At the rev-vdW-DF2//r²SCAN+rVV10 level, the reaction O-H* + HfCl4 → O-HfCl3* + HCl at a full inhibitor layer of CF3C2H4SH (bound by CF3C2H4SH + OH* → C3H4SF3* + H2O; 3.3 per nm²), less one molecule per cell, on amorphous HfO2 surface with an OH density of 6.7 nm⁻² (supercell area of 1.19 nm²) (remark: not checked against measurements; one patch of a glass that a learned potential made) shows a ΔE‡ relative to the separated reactants of -0.48 eV, an activation energy from the adsorbed state of 0.80 eV, a ΔE‡ shift of the TS level by the inhibitor (inhibited − uninhibited, best site on each) of 0.83 eV, an E(adsorbed products) − E(separated reactants) of -0.62 eV and a reaction energy to the fully separated products, referenced to the separated reactants of -0.41 eV.